DFT results

compound; space group; method; theoretical band gap [eV]; experiment
GaSb; Pbam; r2SCAN+rVV10; 0.52; GaSb (phase not stated): band gap = 0.7 eV (direct, Γ15v-Γ1c transition)